Computed values

Formula, System, Functional, Remark, Transition level ε(+/−) measured down from the CBM [eV]
substitutional Cl at the O site in amorphous InGaZnO4 quenched at 3 K/ps, "parent site O, CN = 4: Zn (1.98 Å), In (2.15, 2.17, 2.19 Å)", HSE06 hybrid DFT, a learned potential made the glass; not checked against measurements; one site in one model; includes a lasting rearrangement of the glass, -0.97